Calculated properties

Hf3Ni4Sb4 (hafnium nickel antimonide) (space group I-42m, no. 121) by r²SCAN → number of electrons in occupied 5d states per Hf atom 3.2, hafnium 5d band centre (filled states only, valence band top at zero) -2.51 eV, number of electrons in occupied 3d states per Ni atom 8.9, nickel 3d band centre (filled states only, valence band top at zero) -2.00 eV, number of electrons in occupied 5s states per Sb atom 1.5, antimony 5s band centre (filled states only, valence band top at zero) -9.83 eV
PbPa2Se6 (lead protactinium selenide) (space group P-31m, no. 162) by HSE06 → calculated band gap Eg 1.41 eV
Cs2MnAuS4 (cesium manganese gold sulfide) (space group Amm2, no. 38) by r2SCAN+rVV10 → electron density-of-states effective mass 1.3 m₀, effective density of states in the conduction band at room temperature 3.6e+19 cm^-3, separation between the lowest conduction band and the next one of the same spin 0.37 eV, hole eff. mass 3.7 m₀, hole density-of-states effective mass 5.5 m₀, valence-band effective DOS at room temperature 3.3e+20 cm^-3
SrLa3O4Se3 (space group Amm2, no. 38) by r²SCAN → small-sphere absorption in water over the 400–700 nm range 20 μm²/μm³, small-sphere absorption in water over the 700–1350 nm range 2.3 μm²/μm³
Y2Ag15Zn2 intermetallic (space group R-3m, no. 166) by r²SCAN → number of electrons in occupied 4d states per Y atom 1.9, mean energy of the filled yttrium 4d states measured from the Fermi level -2.20 eV, number of electrons in occupied 4d states per Ag atom 9.9, mean energy of the filled silver 4d states measured from the Fermi level -4.94 eV, number of electrons in occupied 3d states per Zn atom 10, mean energy of the filled zinc 3d states measured from the Fermi level -7.48 eV
RbSnH3 (rubidium tin hydride) (space group Pnma, no. 62) by r²SCAN → hole effective mass along c 0.96 m₀, hole eff. mass (b direction) 2.6 m₀, a-axis hole effective mass 12 m₀
CaPd4ZnSn2 intermetallic (space group R-3m, no. 166) by r²SCAN → ε2^inter(3 eV) 7.8, ε2^inter(5 eV) 5.6
Sc5As2Se2 (space group Cmce, no. 64) by r²SCAN → average QTAIM atomic volume of Sc 12.2 Å³, average QTAIM atomic volume of As 27.6 Å³, average QTAIM atomic volume of Se 30.4 Å³
C8H8Cl2CoN4 (space group I4122, no. 98) by r2SCAN+rVV10 → average QTAIM atomic volume of Co 9.7 Å³, average QTAIM atomic volume of C 10.0 Å³, average QTAIM atomic volume of N 13.1 Å³, average QTAIM atomic volume of H 5.5 Å³, average QTAIM atomic volume of Cl 32.5 Å³
CaPd7Au4 intermetallic (space group P-1, no. 2) by r²SCAN → avg. Bader charge (Ca) 1.33 e, avg. Bader charge (Pd) -0.10 e, avg. Bader charge (Au) -0.16 e
Ir2PdSn4 intermetallic (space group R-3m, no. 166) by r²SCAN → lightness (L*) 75, CIE a* 3, CIELAB b* (+ yellow, − blue) -1, CIELAB chroma C* 3
TlYZnSe3 (thallium yttrium zinc selenide) (space group Cmcm, no. 63) by r2SCAN+rVV10 → number of electrons in occupied 4p states per Se atom 4.8, selenium 4p band centre (filled states only, valence band top at zero) -2.14 eV